Simulation summary

Crystal, Symmetry, Functional, Result
Ta4S9Br8, I4mm, r2SCAN+rVV10, electron mass (in the ab plane) 3.0 m_e; electron mass (along c) 5.2 m_e
CaYbPBr, No. 160, r2SCAN+rVV10, colour CIELAB (L*) 52; colour CIELAB (a*) -1; colour CIELAB (b*) -7; colour CIELAB (C*) 7
Sr₃CeTh₂N₆, No. 12, r²SCAN, mean Bader charge (Sr) 1.44 e; mean Bader charge (Ce) 1.99 e; mean Bader charge (Th) 2.34 e; mean Bader charge (N) -1.83 e
RbAgB₂Cl₈, No. 148, r2SCAN+rVV10, electron density of states mass 1.1 m_e; effective density of conduction states at 300 K 2.8e+19 per cm³; distance to the next conduction band 1.30 eV; hole mass 3.8 m_e; hole density of states mass 8.3 m_e; effective density of valence states at 300 K 6e+20 per cm³